Calculated properties

compound, symmetry, theory, result
MgMn2S4, #10, r2SCAN meta-GGA, NN Mn–S separation 2.34 angstrom; NN Mg–S separation 2.49 angstrom
Zn6Ga12Al, #148, r2SCAN meta-GGA, NN Zn–Ga separation 2.58 angstrom; NN Ga–Al separation 2.65 angstrom
La4CoNi3, #25, r2SCAN meta-GGA, distance between nearest nickel atoms 2.64 angstrom; NN Co–Ni separation 2.73 angstrom; NN La–Ni separation 2.91 angstrom; NN La–Co separation 2.95 angstrom
RbK2Cu2Cl7, #139, r²SCAN+rVV10, NN Cu–Cl separation 2.36 angstrom; NN K–Cl separation 3.09 angstrom; NN Rb–Cl separation 3.37 angstrom
BaPtCuAl5, #44, r2SCAN meta-GGA, NN Cu–Al separation 2.34 angstrom; NN Pt–Al separation 2.40 angstrom; NN Ba–Cu separation 3.38 angstrom
aluminum selenate, #148, r2SCAN meta-GGA, NN Se–O separation 1.62 angstrom; NN Al–O separation 1.88 angstrom
Sr2RhSn2, #12, r2SCAN meta-GGA, NN Rh–Sn separation 2.66 angstrom; NN Sr–Rh separation 3.28 angstrom; NN Sr–Sn separation 3.36 angstrom
Ni2CuZn5, #139, r2SCAN meta-GGA, NN Cu–Zn separation 2.57 angstrom; NN Ni–Zn separation 2.57 angstrom; distance between nearest zinc atoms 2.57 angstrom
Nb4BSe5, C2/m, r2SCAN meta-GGA, NN Nb–B separation 2.17 angstrom; NN Nb–Se separation 2.57 angstrom
Zr4CTe5, #12, r²SCAN+rVV10, NN Zr–C separation 2.32 angstrom; NN Zr–Te separation 2.85 angstrom
AgTeS2O8, #12, r²SCAN+rVV10, NN S–O separation 1.44 angstrom; NN Te–O separation 2.22 angstrom; NN Ag–O separation 2.49 angstrom
Ta3SeBr4Cl3, #156, r²SCAN+rVV10, NN Ta–Cl separation 2.42 angstrom; NN Ta–Se separation 2.51 angstrom; NN Ta–Br separation 2.66 angstrom
TlAuSnTe2, #13, r²SCAN+rVV10, NN Au–Te separation 2.65 angstrom; NN Au–Sn separation 2.76 angstrom; NN Tl–Te separation 3.38 angstrom
ZrNi12In3, #123, r2SCAN meta-GGA, NN Ni–In separation 2.61 angstrom; distance between nearest nickel atoms 2.61 angstrom; NN Zr–Ni separation 2.62 angstrom
PtGa2Al6, #71, r2SCAN meta-GGA, NN Pt–Al separation 2.51 angstrom; NN Ga–Al separation 2.61 angstrom
ordered Mg2Sn0.5Si0.5, #123, r2SCAN meta-GGA, NN Mg–Si separation 2.80 angstrom; NN Mg–Sn separation 2.88 angstrom
LaRuGa, #62, r2SCAN meta-GGA, NN Ru–Ga separation 2.61 angstrom; NN La–Ru separation 2.92 angstrom
Y7Cu3, #186, r2SCAN meta-GGA, NN Y–Cu separation 2.84 angstrom
VCoNiZn, #99, r2SCAN meta-GGA, NN V–Co separation 2.44 angstrom; NN V–Ni separation 2.48 angstrom; NN Ni–Zn separation 2.51 angstrom
TlSmP2Se6, #4, r²SCAN+rVV10, NN P–Se separation 2.13 angstrom; NN Sm–Se separation 3.03 angstrom; NN Tl–Se separation 3.23 angstrom
Hf3GeCN, #164, r2SCAN meta-GGA, NN Hf–C separation 2.23 angstrom; NN Hf–N separation 2.27 angstrom; NN Hf–Ge separation 2.82 angstrom
FeRuRhSn, #216, r2SCAN meta-GGA, NN Fe–Rh separation 2.69 angstrom; NN Fe–Ru separation 2.69 angstrom; NN Ru–Sn separation 2.69 angstrom
AuPSe4, #2, r²SCAN+rVV10, NN P–Se separation 2.20 angstrom; NN Au–Se separation 2.48 angstrom
LaRhAl11, #12, r2SCAN meta-GGA, distance between nearest aluminum atoms 2.59 angstrom; NN Rh–Al separation 2.59 angstrom; NN La–Al separation 3.30 angstrom
SrCa2LaAg4, #166, r2SCAN meta-GGA, NN La–Ag separation 3.19 angstrom; NN Ca–Ag separation 3.21 angstrom; NN Sr–Ag separation 3.29 angstrom
Zr2Ni6Si, C2/m, r2SCAN meta-GGA, NN Ni–Si separation 2.32 angstrom; distance between nearest nickel atoms 2.38 angstrom; NN Zr–Ni separation 2.70 angstrom
Y2Mg7, #166, r2SCAN meta-GGA, distance between nearest magnesium atoms 2.96 angstrom; NN Y–Mg separation 3.46 angstrom
ZnGaCr4Se8, #216, r2SCAN meta-GGA, NN Zn–Se separation 2.46 angstrom; NN Ga–Se separation 2.47 angstrom; NN Cr–Se separation 2.54 angstrom
BaAgAs, #187, r²SCAN+rVV10, NN Ag–As separation 2.64 angstrom; NN Ba–Ag separation 3.49 angstrom
Y3ScAl4, P4/mmm, r2SCAN meta-GGA, NN Sc–Al separation 2.93 angstrom; NN Y–Al separation 3.11 angstrom
Ag2TeS, C2, r2SCAN meta-GGA, NN Ag–S separation 2.46 angstrom; NN Ag–Te separation 2.72 angstrom
BiF3, Cmcm, r2SCAN meta-GGA, NN Bi–F separation 2.21 angstrom